DFT results

Within PET-OMAD-S (machine-learned potential), In2PAs (space group Pm) is found to have an energy relative to the Pm ordering with 44% unlike pairs of -0.882 meV atom⁻¹.